Calculated properties

According to r²SCAN, Na migration by the interstitial mechanism in InGaZnO4 in P2/m (with its cations ordered, path: the lowest for long-range travel along one line, charge +1) (remark: a rival form or path lies close; not checked against measurements) has an activation volume for migration (positive when the barrier increases with pressure) of 5.7 Å³, a strain derivative of the migration barrier for biaxial strain in the (001) plane (tensile positive) of 57 meV/% and a strain coefficient of the migration energy under uniaxial tension along [100] of -41 meV/%.